Relaxed structures from a DFT study of these cases:
- C on Ga's site with added H near the interface of Al2O3 on GaN(0001)
- C on Ga's site near the interface of Al2O3 on GaN(0001)

They can include metastable forms and reference structures, such as a clean host or a free molecule. Learned potentials proposed many of the starting structures, and made any amorphous part.

A periodic cell (Al52CGa74H5N75O79, charge +1, net moment 1 μB), relaxed in r2SCAN:
286
Lattice="11.4785 0 0 -0.4415 11.47 0 -0.3313 -0.3754 23.6772" pbc="T T T"
N 0.804 10.121 0.035
N 8.743 2.478 0.121
N 2.525 4.042 0.106
N 7.87 5.526 0.072
N 6.544 0.192 0.242
N 0.341 1.72 0.186
N 10.957 4.82 0.163
N 4.745 6.296 0.201
N 6.98 8.574 0.18
N 3.912 9.381 0.207
N 1.684 7.091 0.276
N 10.056 7.857 0.304
N 9.159 10.902 0.3
Ga 5.167 1.509 0.675
Ga 2.163 2.22 0.704
Ga 7.361 3.763 0.684
Ga 2.556 10.658 0.746
Ga 10.477 3.031 0.774
Ga 4.319 4.493 0.765
Ga 1.228 5.281 0.838
Ga 9.58 6.044 0.837
Ga 6.557 6.775 0.795
Ga 0.348 8.402 0.833
Ga 5.679 9.847 0.839
Ga 10.974 11.369 0.794
Ga 8.306 0.75 0.856
Ga 3.473 7.6 0.85
Ga 8.705 9.097 0.919
N 5.203 1.474 2.669
N 2.117 2.238 2.678
N 10.501 2.999 2.725
N 7.408 3.76 2.691
N 4.313 4.521 2.732
N 2.569 10.663 2.697
N 10.956 11.421 2.725
N 8.297 0.709 2.786
N 1.224 5.325 2.806
N 9.623 6.075 2.809
N 6.52 6.815 2.763
N 3.402 7.591 2.811
N 0.365 8.408 2.763
N 5.67 9.868 2.781
N 8.768 9.092 2.865
Ga 3.446 0.971 3.341
Ga 5.65 3.243 3.337
Ga 6.516 0.208 3.369
Ga 0.358 1.726 3.363
Ga 8.729 2.502 3.372
Ga 2.555 4.007 3.353
Ga 10.925 4.764 3.387
Ga 7.839 5.531 3.371
Ga 4.745 6.306 3.376
Ga 1.612 7.139 3.434
Ga 6.985 8.588 3.425
Ga 3.877 9.396 3.374
Ga 0.818 10.188 3.441
Ga 9.203 10.912 3.4
Ga 10.148 7.847 3.456
N 6.529 0.19 5.322
N 3.466 0.999 5.3
N 0.345 1.751 5.323
N 8.73 2.475 5.336
N 5.65 3.261 5.304
N 2.537 4.028 5.323
N 10.911 4.736 5.349
N 7.836 5.548 5.33
N 4.683 6.343 5.338
N 3.887 9.379 5.327
N 0.841 10.269 5.301
N 9.211 10.894 5.349
N 7.054 8.589 5.373
N 1.372 7.181 5.502
N 10.371 7.777 5.513
Ga 5.209 1.471 5.948
Ga 4.314 4.524 5.927
Ga 1.186 5.278 5.877
Ga 2.539 10.668 5.93
Ga -0.039 -0.074 5.952
Ga 8.299 0.675 5.96
Ga 2.113 2.211 5.955
Ga 10.489 2.953 5.984
Ga 7.409 3.75 5.958
Ga 9.604 5.995 5.989
Ga 6.504 6.823 5.956
Ga 3.341 7.646 5.963
Ga 8.862 9.11 5.999
Ga 5.669 9.873 5.954
C 0.221 7.853 6.15
N 0.296 8.105 7.599
H 0.926 4.111 7.66
N -0.08 -0.109 7.926
N 8.289 0.647 7.916
N 5.176 1.436 7.9
N 2.101 2.194 7.939
N 7.419 3.721 7.913
N 4.344 4.501 7.876
N 1.162 5.081 7.923
N 9.546 5.988 7.931
N 6.516 6.813 7.9
N 3.386 7.539 7.899
N 8.776 9.076 7.932
N 5.629 9.861 7.902
N 2.543 10.605 7.893
N 10.516 2.937 7.963
Ga 5.656 3.204 8.518
Ga 4.759 6.293 8.496
Ga 1.656 7.049 8.535
Ga 10.034 7.746 8.549
Ga 6.976 8.61 8.516
Ga 3.861 9.352 8.53
Ga 0.783 10.04 8.454
Ga 6.507 0.183 8.559
Ga 3.425 0.896 8.573
Ga 0.353 1.635 8.644
Ga 8.725 2.415 8.556
Ga 2.713 3.89 8.627
Ga 7.782 5.512 8.577
Ga 9.197 10.871 8.575
Ga 10.73 4.72 8.688
N 5.626 3.233 10.442
N 4.766 6.3 10.414
N 6.979 8.652 10.445
N 6.479 0.23 10.503
N 3.393 0.897 10.527
N 8.735 2.426 10.493
N 2.61 3.949 10.54
N 7.794 5.518 10.535
N 1.667 6.985 10.481
N 10.068 7.728 10.497
N 3.845 9.345 10.462
N 0.787 9.951 10.466
N 9.209 10.867 10.514
N 0.346 1.604 10.631
N 10.849 4.715 10.606
Ga 1.212 5.18 11.009
Ga 7.389 3.696 11.066
Ga 4.394 4.543 11.106
Ga 6.493 6.864 11.082
Ga 3.474 7.566 11.072
Ga 8.766 9.091 11.077
Ga 5.618 9.908 11.072
Ga 8.27 0.638 11.191
Ga 5.138 1.495 11.177
Ga 2.123 2.169 11.224
Ga 10.466 2.875 11.182
Ga 0.323 8.208 11.231
Ga 2.516 10.574 11.168
Ga 9.509 6.015 11.303
Ga -0.508 11.218 11.255
H 8.302 0.562 12.722
O 1.119 5.021 12.835
O 6.553 7.397 12.836
O 4.768 1.93 12.949
O 7.315 3.347 12.881
O 4.788 4.779 12.932
O 3.845 7.5 12.875
O 9.073 8.929 12.898
O 5.29 10.013 12.876
O 1.835 2.442 13.043
O -0.241 10.66 13.046
O 2.527 10.818 13.047
O 10.399 2.992 13.1
O 9.013 6.128 13.139
O 0.23 7.821 13.121
Al 8.113 7.671 13.667
Al 5.606 3.293 13.763
Al 0.519 3.584 13.808
Al 5.263 8.411 13.813
Al 8.724 2.905 13.908
Al 4.029 6.073 13.921
Al 0.85 6.37 13.941
Al 4.12 10.941 13.954
Al 10.559 9.174 14.063
Al 1.12 11.102 14.274
Al 2.864 2.372 14.512
O 8.667 1.328 14.75
O -0.276 5.223 14.828
O 2.432 6.188 14.767
O 6.958 8.639 14.847
Al 9.344 5.746 14.925
O 5.564 0.474 15.014
O 4.131 3.577 14.995
O 4.221 9.445 14.974
O 5.071 6.886 15.057
O 9.661 7.63 15.091
O 3.094 0.698 15.167
O 0.434 0.758 15.161
O 6.672 2.978 15.229
O 8.982 4.029 15.191
O 0.701 9.59 15.207
O 9.439 10.244 15.188
Al 10.156 0.497 15.368
O 1.384 3.119 15.357
Al 7.046 1.173 15.602
O 7.523 5.956 15.637
Al 7.962 9.65 15.938
Al 6.498 7.334 16.125
Al 7.465 4.233 16.294
Al 4.532 0.842 16.509
Al 2.425 6.5 16.515
Al 0.638 1.973 16.635
Al -0.158 5.081 16.643
O 7.279 11.106 16.572
Al 4.342 3.963 16.725
Al 4.069 9.174 16.668
O 10.342 1.45 16.832
O 2.592 8.225 16.847
O 9.727 5.84 16.95
O 0.741 6.526 16.887
Al 0.973 9.093 16.883
Al 9.624 7.625 17.029
O 7.971 8.277 17.071
O 6.167 1.449 17.215
O 3.821 2.363 17.275
O 5.922 4.534 17.36
O 3.227 5.214 17.412
O 5.331 8.072 17.35
O 10.761 8.927 17.432
O -0.001 3.563 17.505
O 3.989 10.766 17.472
O 8.512 3.833 17.776
Al 9.581 2.475 18.024
Al 7.165 0.381 18.094
O 1.527 1.395 18.108
O 1.554 9.863 18.467
Al 9.06 5.375 18.702
O 8.512 1.209 18.763
Al 3.296 2.331 18.965
O 9.697 7.236 18.997
Al 5.077 7.696 19.068
Al 10.273 9.328 19.118
Al 1.538 -0.013 19.206
Al 5.892 4.656 19.189
O 5.915 10.816 19.267
O -0.627 11.041 19.313
Al 0.312 3.497 19.398
O 2.134 3.69 19.356
O 10.714 4.984 19.436
Al 2.934 5.333 19.385
O 4.651 6.028 19.416
O 3.75 8.831 19.432
O 8.682 10.138 19.366
Al 4.102 10.671 19.375
O 10.579 2.216 19.508
O 1.676 6.656 19.459
O 3.403 0.622 19.613
Al 9.87 0.523 19.694
O 4.804 3.296 19.671
O 7.533 5.219 19.712
Al 1.946 8.461 19.654
Al -0.195 6.685 19.822
Al 7.116 9.703 19.883
O 6.499 8.11 19.95
O 0.113 8.519 20.081
O 1.586 -0.263 21.137
O 0.536 3.658 21.33
O 3.05 5.16 21.317
O 3.982 10.638 21.34
O 9.324 0.648 21.426
O 6.733 2.118 21.352
O 2.041 8.664 21.478
O 3.404 2.315 21.568
Al 5.237 2.969 21.559
O 8.969 3.882 21.603
O 5.805 4.799 21.559
O 10.782 6.336 21.565
Al 3.169 0.481 21.678
Al 7.603 5.151 21.658
O 8.024 6.937 21.741
O 7.243 9.774 21.653
O 4.836 7.661 21.766
O 10.03 9.281 21.752
Al 0.48 9.613 21.767
Al 8.348 2.154 21.908
Al 2.235 3.671 21.887
Al 6.636 8.086 21.908
Al 10.611 4.546 21.953
Al 4.477 5.92 22.012
Al 3.665 9.02 22.025
Al 9.631 7.546 22.154
Al 8.766 10.493 22.157
H -0.009 1.329 22.842
H 6.247 -0.22 22.898
H 1.359 6.732 22.932
N 3.099 0.541 23.654
N 5.265 2.894 23.665

A periodic cell (Al52CGa74H5N75O79, charge +2), relaxed in HSE06:
286
Lattice="11.4785 0 0 -0.4415 11.47 0 -0.3313 -0.3754 23.6772" pbc="T T T"
N 0.801 10.111 0.04
N 8.736 2.466 0.123
N 2.522 4.03 0.086
N 10.951 4.806 0.144
N 7.862 5.515 0.076
N 6.537 0.178 0.244
N 0.337 1.713 0.183
N 4.738 6.288 0.204
N 6.975 8.563 0.184
N 3.906 9.367 0.202
N 1.679 7.079 0.277
N 10.051 7.843 0.31
N 9.152 10.891 0.295
Ga 5.165 1.501 0.661
Ga 2.161 2.216 0.683
Ga 7.353 3.751 0.672
Ga 2.56 10.652 0.717
Ga 8.299 0.738 0.847
Ga 10.469 3.024 0.76
Ga 4.309 4.483 0.752
Ga 1.22 5.261 0.808
Ga 9.576 6.021 0.815
Ga 6.55 6.762 0.785
Ga 3.466 7.588 0.844
Ga 0.345 8.386 0.813
Ga 5.673 9.834 0.83
Ga 10.963 11.366 0.767
Ga 8.698 9.087 0.906
N 5.203 1.463 2.663
N 2.114 2.233 2.669
N 10.494 2.987 2.718
N 7.403 3.746 2.686
N 4.302 4.511 2.727
N 2.574 10.662 2.688
N 10.951 11.416 2.715
N 8.294 0.691 2.783
N 1.212 5.302 2.783
N 9.622 6.048 2.799
N 6.514 6.801 2.76
N 3.385 7.576 2.82
N 0.366 8.397 2.767
N 5.661 9.852 2.78
N 8.769 9.074 2.868
Ga 3.45 0.977 3.318
Ga 0.355 1.73 3.337
Ga 5.644 3.237 3.323
Ga 2.546 4.003 3.349
Ga 0.822 10.193 3.318
Ga 6.511 0.194 3.358
Ga 8.722 2.488 3.36
Ga 10.928 4.745 3.384
Ga 7.833 5.514 3.353
Ga 4.74 6.291 3.367
Ga 1.598 7.089 3.41
Ga 10.137 7.81 3.403
Ga 6.976 8.57 3.413
Ga 3.872 9.378 3.362
Ga 9.195 10.897 3.384
N 6.519 0.173 5.314
N 3.453 0.991 5.287
N 0.352 1.728 5.304
N 8.726 2.454 5.325
N 5.64 3.252 5.292
N 2.528 4.02 5.317
N 10.913 4.71 5.344
N 7.836 5.535 5.316
N 4.684 6.329 5.331
N 3.863 9.36 5.325
N 0.858 10.328 5.255
N 9.216 10.864 5.344
N 7.042 8.573 5.364
N 1.32 7.157 5.496
N 10.412 7.75 5.495
H 0.647 9.399 5.579
Ga 5.21 1.47 5.941
Ga 4.306 4.513 5.934
Ga 11.385 -0.019 5.973
Ga 8.285 0.665 5.957
Ga 2.109 2.215 5.966
Ga 10.483 2.932 5.982
Ga 7.399 3.73 5.952
Ga 1.165 5.163 6.028
Ga 9.584 5.918 6.003
Ga 6.503 6.803 5.959
Ga 3.372 7.617 5.991
Ga 8.817 9.101 6.014
Ga 5.665 9.859 5.954
Ga 2.616 10.7 5.951
C 0.178 7.675 6.17
N 0.257 7.981 7.497
N -0.081 -0.116 7.923
N 8.294 0.642 7.906
N 5.179 1.434 7.886
N 2.093 2.173 7.926
N 10.505 2.918 7.939
N 7.403 3.713 7.898
N 4.303 4.495 7.871
N 9.57 5.955 7.922
N 6.524 6.797 7.895
N 3.405 7.561 7.904
N 8.768 9.07 7.928
N 5.629 9.861 7.895
N 2.543 10.611 7.893
N 1.201 5.189 7.965
Ga 8.722 2.426 8.549
Ga 5.628 3.217 8.51
Ga 4.759 6.276 8.497
Ga 1.682 6.98 8.521
Ga 10.011 7.725 8.535
Ga 6.963 8.596 8.52
Ga 3.871 9.349 8.546
Ga 6.511 0.184 8.555
Ga 3.44 0.937 8.586
Ga 0.345 1.673 8.641
Ga 2.579 3.939 8.561
Ga 10.881 4.701 8.609
Ga 7.802 5.492 8.576
Ga 0.834 10.228 8.617
Ga 9.185 10.866 8.588
N 5.624 3.239 10.428
N 4.77 6.303 10.409
N 6.985 8.653 10.44
N 6.484 0.232 10.493
N 3.392 0.906 10.527
N 8.736 2.435 10.477
N 2.596 3.959 10.505
N 7.8 5.519 10.523
N 1.675 7.018 10.485
N 10.082 7.735 10.472
N 3.85 9.36 10.467
N 0.795 9.982 10.517
N 9.217 10.869 10.515
N 0.343 1.613 10.62
N 10.866 4.721 10.559
Ga 1.215 5.199 11
Ga 7.385 3.699 11.059
Ga 4.374 4.538 11.085
Ga 6.499 6.858 11.081
Ga 3.478 7.572 11.07
Ga 8.774 9.088 11.075
Ga 5.63 9.911 11.073
Ga 8.273 0.654 11.179
Ga 5.148 1.504 11.169
Ga 2.122 2.196 11.214
Ga 10.466 2.905 11.165
Ga 0.329 8.204 11.237
Ga 2.547 10.593 11.209
Ga 9.525 6.004 11.273
Ga -0.521 11.252 11.297
H 8.32 0.586 12.714
O 1.103 5.031 12.824
O 6.579 7.401 12.827
O 4.788 1.918 12.933
O 7.312 3.346 12.869
O 4.772 4.766 12.919
O 3.873 7.505 12.865
O 9.094 8.933 12.888
O 5.303 10.011 12.872
O 1.836 2.452 13.036
O 10.395 3.001 13.081
O 9.036 6.135 13.118
O 0.238 7.83 13.119
O -0.228 10.679 13.063
O 2.541 10.816 13.07
Al 8.139 7.672 13.662
Al 5.599 3.284 13.754
Al 0.513 3.592 13.796
Al 5.285 8.405 13.809
Al 8.717 2.904 13.9
Al 4.044 6.078 13.905
Al 0.852 6.374 13.94
Al 4.14 10.928 13.956
Al 10.571 9.184 14.07
Al 1.129 11.105 14.311
Al 2.845 2.372 14.519
O 8.669 1.327 14.743
O 2.447 6.189 14.746
O -0.272 5.227 14.823
O 6.972 8.637 14.837
Al 9.349 5.745 14.911
O 5.555 0.479 15.012
O 4.13 3.556 14.994
O 5.086 6.885 15.044
O 4.247 9.441 14.972
O 9.651 7.63 15.083
O 3.08 0.704 15.178
O 0.436 0.752 15.192
O 6.677 2.977 15.216
O 8.977 4.034 15.175
O 0.698 9.578 15.212
O 9.446 10.252 15.187
O 1.368 3.119 15.344
Al 10.157 0.506 15.377
Al 7.044 1.174 15.593
O 7.533 5.959 15.644
Al 7.971 9.649 15.926
Al 6.507 7.338 16.116
Al 7.466 4.236 16.28
Al 4.529 0.841 16.505
Al 2.444 6.502 16.493
Al 0.636 1.992 16.644
Al -0.14 5.104 16.635
O 7.281 11.103 16.556
Al 4.338 3.951 16.721
Al 4.081 9.173 16.663
O 10.338 1.492 16.823
O 0.75 6.571 16.832
O 2.612 8.219 16.838
Al 0.967 9.032 16.875
O 9.741 5.836 16.951
Al 9.611 7.616 17.023
O 7.97 8.284 17.066
O 6.168 1.442 17.205
O 3.819 2.356 17.281
O 5.337 8.065 17.348
O 5.917 4.524 17.35
O 3.216 5.206 17.404
O 10.751 8.911 17.431
O 0.048 3.6 17.51
O 3.991 10.762 17.47
O 8.508 3.836 17.769
Al 9.544 2.463 18.03
Al 7.155 0.361 18.077
O 1.521 1.409 18.13
O 1.541 9.838 18.46
Al 9.06 5.367 18.701
O 8.502 1.183 18.757
Al 3.284 2.321 18.966
O 9.69 7.215 18.997
Al 5.073 7.69 19.062
Al 10.278 9.329 19.109
Al 1.537 -0.028 19.193
Al 5.886 4.648 19.173
O 5.914 10.799 19.258
O -0.63 11.041 19.303
Al 0.31 3.487 19.384
O 2.139 3.686 19.383
Al 2.928 5.332 19.378
O 4.646 6.021 19.409
O 1.658 6.65 19.446
O 3.745 8.82 19.438
O 8.69 10.126 19.398
Al 4.099 10.657 19.367
O 10.559 2.218 19.494
O 10.699 4.969 19.465
O 3.396 0.606 19.61
Al 9.866 0.518 19.694
O 4.805 3.291 19.671
O 7.525 5.205 19.71
Al 1.937 8.452 19.65
Al -0.21 6.678 19.826
Al 7.113 9.693 19.885
O 6.488 8.106 19.957
O 0.1 8.514 20.088
O 1.582 -0.281 21.132
O 0.528 3.637 21.325
O 3.044 5.162 21.315
O 3.976 10.627 21.337
O 9.319 0.643 21.427
O 6.725 2.113 21.364
Al 5.232 2.966 21.544
O 2.032 8.648 21.477
O 3.406 2.302 21.561
O 8.955 3.872 21.607
O 5.798 4.791 21.568
Al 7.593 5.139 21.645
O 10.777 6.332 21.572
Al 3.165 0.469 21.658
O 8.016 6.925 21.747
O 7.236 9.762 21.657
O 4.833 7.651 21.774
O 10.031 9.269 21.773
Al 0.475 9.6 21.756
Al 8.339 2.146 21.908
Al 2.233 3.662 21.853
Al 10.602 4.535 21.92
Al 6.629 8.075 21.902
Al 4.473 5.91 22.008
Al 3.659 9.007 22.009
Al 8.762 10.482 22.142
Al 9.623 7.536 22.153
H -0.016 1.329 22.84
H 6.242 -0.237 22.902
H 1.357 6.726 22.935
N 3.096 0.535 23.648
N 5.258 2.885 23.67

A periodic cell (Al52CGa74H5N75O79, charge +1, net moment 1 μB), relaxed in HSE06:
286
Lattice="11.4785 0 0 -0.4415 11.47 0 -0.3313 -0.3754 23.6772" pbc="T T T"
N 0.802 10.114 0.042
N 8.74 2.472 0.123
N 2.523 4.038 0.094
N 7.868 5.521 0.076
N 6.54 0.184 0.244
N 0.339 1.72 0.184
N 10.956 4.814 0.153
N 4.741 6.293 0.203
N 6.978 8.568 0.181
N 3.91 9.373 0.202
N 1.68 7.087 0.282
N 10.056 7.849 0.308
N 9.154 10.896 0.292
Ga 5.167 1.506 0.668
Ga 2.162 2.221 0.694
Ga 7.357 3.759 0.68
Ga 2.562 10.657 0.724
Ga 10.472 3.032 0.771
Ga 4.312 4.49 0.763
Ga 1.224 5.273 0.83
Ga 9.58 6.033 0.832
Ga 6.554 6.768 0.792
Ga 0.346 8.39 0.834
Ga 5.676 9.839 0.835
Ga 10.965 11.372 0.772
Ga 8.302 0.744 0.852
Ga 3.468 7.593 0.853
Ga 8.703 9.091 0.912
N 5.204 1.471 2.663
N 2.115 2.24 2.671
N 10.496 3 2.722
N 7.405 3.755 2.688
N 4.305 4.518 2.73
N 2.577 10.668 2.687
N 10.95 11.425 2.713
N 8.295 0.701 2.783
N 1.218 5.317 2.794
N 9.625 6.064 2.807
N 6.517 6.807 2.761
N 3.391 7.583 2.817
N 0.368 8.403 2.782
N 5.665 9.86 2.779
N 8.768 9.084 2.863
Ga 3.451 0.983 3.326
Ga 0.355 1.738 3.345
Ga 5.646 3.244 3.333
Ga 0.823 10.202 3.331
Ga 6.513 0.2 3.364
Ga 8.724 2.497 3.37
Ga 2.547 4.011 3.365
Ga 10.932 4.76 3.402
Ga 7.839 5.524 3.37
Ga 4.742 6.299 3.378
Ga 6.98 8.578 3.421
Ga 3.875 9.383 3.37
Ga 9.195 10.903 3.392
Ga 1.607 7.106 3.455
Ga 10.138 7.829 3.452
N 6.52 0.179 5.316
N 3.454 0.997 5.287
N 0.349 1.739 5.304
N 8.727 2.462 5.329
N 5.643 3.256 5.297
N 2.527 4.024 5.325
N 7.839 5.539 5.326
N 4.684 6.335 5.336
N 3.871 9.365 5.324
N 0.858 10.341 5.253
N 9.211 10.875 5.343
N 10.915 4.72 5.352
N 7.047 8.578 5.368
N 1.362 7.144 5.519
N 10.37 7.76 5.517
H 0.626 9.386 5.579
Ga 5.209 1.473 5.947
Ga 4.303 4.518 5.937
Ga 11.384 -0.012 5.973
Ga 8.287 0.669 5.96
Ga 2.107 2.223 5.967
Ga 10.487 2.948 5.988
Ga 7.403 3.741 5.959
Ga 1.17 5.215 6.025
Ga 9.605 5.968 6.002
Ga 6.504 6.807 5.963
Ga 3.344 7.62 5.988
Ga 8.843 9.092 6.01
Ga 5.667 9.86 5.957
Ga 2.614 10.701 5.952
C 0.224 7.847 6.156
N 0.296 8.13 7.602
N 8.287 0.641 7.909
N 5.169 1.43 7.89
N 2.09 2.172 7.925
N 10.507 2.909 7.944
N 7.401 3.712 7.905
N 4.301 4.493 7.875
N 9.579 5.957 7.931
N 6.522 6.795 7.9
N 3.398 7.556 7.909
N 8.771 9.061 7.932
N 5.63 9.858 7.897
N 2.534 10.601 7.886
N -0.523 11.343 7.915
N 1.195 5.196 7.973
Ga 8.723 2.423 8.547
Ga 5.622 3.212 8.511
Ga 4.752 6.279 8.494
Ga 1.659 6.989 8.531
Ga 10.04 7.724 8.543
Ga 6.969 8.595 8.517
Ga 3.862 9.346 8.535
Ga 0.782 10.033 8.483
Ga 6.505 0.182 8.554
Ga 3.416 0.91 8.576
Ga 0.348 1.638 8.629
Ga 2.569 3.94 8.555
Ga 10.883 4.696 8.605
Ga 7.81 5.495 8.572
Ga 9.189 10.86 8.575
N 5.619 3.232 10.432
N 4.766 6.297 10.41
N 6.979 8.648 10.441
N 6.478 0.229 10.496
N 3.387 0.898 10.522
N 8.732 2.429 10.479
N 2.592 3.95 10.505
N 7.796 5.512 10.525
N 1.675 7.005 10.505
N 10.073 7.725 10.489
N 3.846 9.353 10.462
N 0.786 9.954 10.467
N 9.21 10.861 10.508
N 0.34 1.601 10.614
N 10.863 4.711 10.564
Ga 1.213 5.19 10.999
Ga 7.381 3.693 11.054
Ga 4.368 4.534 11.08
Ga 6.495 6.854 11.074
Ga 3.474 7.567 11.067
Ga 8.77 9.082 11.068
Ga 5.62 9.906 11.066
Ga 8.272 0.645 11.172
Ga 5.135 1.496 11.166
Ga 2.115 2.185 11.199
Ga 10.467 2.892 11.155
Ga 0.328 8.203 11.231
Ga 2.519 10.579 11.169
Ga 9.523 5.997 11.268
Ga -0.509 11.224 11.251
H 8.315 0.583 12.709
O 1.105 5.017 12.829
O 6.567 7.391 12.827
O 4.774 1.919 12.938
O 7.309 3.343 12.87
O 4.764 4.763 12.92
O 3.867 7.501 12.867
O 9.081 8.929 12.89
O 5.298 10.005 12.871
O 1.835 2.439 13.029
O -0.232 10.66 13.04
O 2.532 10.812 13.05
O 10.396 2.991 13.081
O 9.026 6.127 13.122
O 0.229 7.822 13.127
Al 5.598 3.284 13.749
Al 8.128 7.665 13.653
Al 0.517 3.574 13.787
Al 5.275 8.4 13.802
Al 8.72 2.9 13.892
Al 4.036 6.074 13.905
Al 0.846 6.363 13.934
Al 4.128 10.923 13.946
Al 10.567 9.174 14.052
Al 1.121 11.096 14.277
Al 2.856 2.364 14.5
O 8.667 1.325 14.743
O -0.28 5.224 14.824
O 2.437 6.187 14.751
O 6.967 8.629 14.836
Al 9.343 5.74 14.907
O 5.556 0.466 15.006
O 4.129 3.554 14.995
O 5.078 6.879 15.047
O 4.234 9.435 14.968
O 9.65 7.623 15.086
O 0.433 0.749 15.164
O 3.086 0.699 15.17
O 6.67 2.972 15.218
O 8.974 4.027 15.174
O 0.7 9.585 15.208
O 9.446 10.243 15.18
O 1.373 3.11 15.341
Al 10.156 0.496 15.361
Al 7.042 1.167 15.586
O 7.526 5.95 15.646
Al 7.972 9.64 15.919
Al 6.502 7.332 16.111
Al 7.466 4.226 16.282
Al 4.528 0.834 16.497
Al 2.432 6.49 16.499
Al 0.639 1.972 16.628
Al -0.155 5.081 16.632
O 7.283 11.095 16.551
Al 4.342 3.946 16.72
Al 4.072 9.164 16.659
O 10.345 1.46 16.82
O 2.597 8.214 16.839
O 0.749 6.525 16.868
Al 0.971 9.065 16.874
O 9.731 5.831 16.951
Al 9.616 7.613 17.017
O 7.971 8.28 17.064
O 6.168 1.431 17.2
O 3.825 2.35 17.283
O 5.333 8.062 17.345
O 5.921 4.516 17.356
O 3.227 5.204 17.405
O 10.759 8.907 17.429
O 0.015 3.57 17.503
O 3.987 10.755 17.466
O 8.514 3.826 17.768
Al 9.572 2.462 18.016
Al 7.165 0.359 18.07
O 1.521 1.396 18.115
O 1.546 9.846 18.462
O 8.512 1.185 18.746
Al 9.062 5.362 18.696
Al 3.294 2.324 18.967
O 9.695 7.22 18.995
Al 5.073 7.69 19.061
Al 10.277 9.319 19.11
Al 1.535 -0.025 19.196
Al 5.89 4.648 19.178
O 5.916 10.802 19.253
O -0.63 11.033 19.308
Al 0.31 3.486 19.386
O 2.136 3.684 19.366
O 10.708 4.971 19.447
Al 2.934 5.328 19.377
O 4.651 6.022 19.408
O 3.746 8.821 19.433
O 8.688 10.124 19.387
Al 4.099 10.659 19.362
O 10.568 2.21 19.498
O 1.669 6.649 19.456
O 3.398 0.61 19.609
Al 9.867 0.515 19.689
O 4.805 3.294 19.675
O 7.532 5.204 19.71
Al 1.94 8.453 19.65
Al -0.203 6.675 19.819
Al 7.114 9.694 19.882
O 6.489 8.107 19.954
O 0.106 8.511 20.084
O 1.584 -0.276 21.133
O 0.533 3.647 21.325
O 3.052 5.156 21.313
O 3.977 10.629 21.333
O 9.317 0.643 21.422
O 6.73 2.123 21.362
O 2.036 8.655 21.476
O 3.405 2.306 21.561
Al 5.235 2.971 21.556
O 8.965 3.876 21.608
O 5.803 4.797 21.566
O 10.777 6.33 21.565
Al 3.167 0.472 21.663
Al 7.6 5.143 21.653
O 8.02 6.93 21.744
O 7.239 9.764 21.652
O 4.834 7.654 21.77
O 10.033 9.272 21.765
Al 0.477 9.604 21.762
Al 8.344 2.151 21.911
Al 2.235 3.665 21.869
Al 10.609 4.539 21.938
Al 6.632 8.077 21.906
Al 4.476 5.913 22.012
Al 3.661 9.011 22.014
Al 8.763 10.484 22.144
Al 9.629 7.537 22.154
H -0.013 1.338 22.843
H 6.245 -0.23 22.902
H 1.353 6.733 22.94
N 3.098 0.54 23.648
N 5.261 2.892 23.669
